When C14H10O2 [P-1] is calculated with r2SCAN+rVV10, the V/N is 9.1 Å3/atom.
We ran r²SCAN on tetragonal barium zinc aluminum silicide (Ba2ZnAl4Si3) [P-4m2, No. 115] and found that its rigidity modulus is 39.5 GPa, its Young's modulus (Y) is 97.3 GPa, its Poisson's ratio ν is 0.23, its calculated density is 4.05 g/cc, its bulk modulus of elasticity is 60.2 GPa and its AU is 0.47.
When monoclinic K2O6TeZn2 [C2/m, No. 12] is calculated with r²SCAN, the ⟨V_Bader⟩(K) is 18.2 Å^3, the ⟨V_Bader⟩(Zn) is 9.3 Å^3, the ⟨V_Bader⟩(Te) is 8.7 Å^3 and the ⟨V_Bader⟩(O) is 14.4 Å^3.
We ran r²SCAN on rhombohedral strontium silver antimonide (SrAg4Sb2) [R-3m, No. 166] and found that its interband ε2 averaged over 800–2500 nm is 4.4.